## phosphorus–strontium neutral-atom pair in isolation, zero of energy at infinitely separated atoms, lowest electronic state obtained
scalar-relativistic LDA results
remark: not checked against measurements
V(r = 0.5 Å): 1137.8 eV
V(r = 0.6 Å): 640.2 eV
V(r = 0.7 Å): 393.3 eV
V(r = 0.8 Å): 258.6 eV
V(r = 0.9 Å): 174.3 eV
V(r = 1 Å): 116.6 eV

## palladium–rhenium neutral-atom pair in isolation, zero of energy at infinitely separated atoms, lowest electronic state obtained
scalar-relativistic MP2 results
remark: not checked against measurements
V(r = 0.4 Å): 7765.4 eV
V(r = 1 Å): 245.0 eV